Simulation summary

With r2SCAN+rVV10, we obtain for NaCl-type TmSb a mean Fermi velocity of 1.298 10⁵ m/s, a spin polarisation near the Fermi level of -86.82 % and a largest spin moment on one atom of 1.562 μB.
With PBEsol, we obtain for ZrTiN2 in P-6m2 (+0.75% biaxial strain in the (0001) plane) (remark: doubtful) a mean Fermi velocity of 4.249 10⁵ m/s.
With PW91, we obtain for hcp Pd in P63/mmc a mean Fermi velocity of 2.361 10⁵ m/s.
With PBE, we obtain for hexagonal HfN in P63/mmc, no. 194 (+1.6% uniaxial deformation along [0001]) (remark: doubtful) a mean Fermi velocity of 6.402 10⁵ m/s.
With PBEsol, we obtain for Ce2NAs in P3m1 (on the lattice of Y2NAs) a mean Fermi velocity of 0.484 10⁵ m/s, a spin polarisation near the Fermi level of 91.90 % and a largest spin moment on one atom of 0.800 μB.
Calculations on trigonal InCuAg in P3m1, no. 156 with RPBE (remark: doubtful) yield a mean Fermi velocity of 10.63 10⁵ m/s.
Calculations on hcp Mg (at 1 GPa) with r2SCAN (remark: doubtful) yield a mean Fermi velocity of 9.210 10⁵ m/s.
With optB88-vdW, we obtain for trigonal FeMnSe2 in P-3m1, no. 164 (-1.6% uniaxial deformation along [0001]) a mean Fermi velocity of 2.861 10⁵ m/s and a largest spin moment on one atom of 3.752 μB.
With BLYP, we obtain for Nb2CuAl in Pmmm (+1% biaxial strain in the (001) plane, other dimensions held) (remark: doubtful) a mean Fermi velocity of 3.368 10⁵ m/s.
Calculations on cubic In3Lu in Pm-3m, no. 221 (-3.6% equibiaxial strain in (001), other strain components zero) with PBEsol (remark: doubtful) yield a mean Fermi velocity of 6.792 10⁵ m/s.
With PBE, we obtain for tetragonal AuAg3 in P4/mmm, no. 123 (remark: doubtful) a mean Fermi velocity of 11.73 10⁵ m/s.
Calculations on trigonal Mn2STe in P3m1, no. 156 (at 1.5 GPa) with PBE yield a mean Fermi velocity of 1.549 10⁵ m/s and a largest spin moment on one atom of 4.326 μB.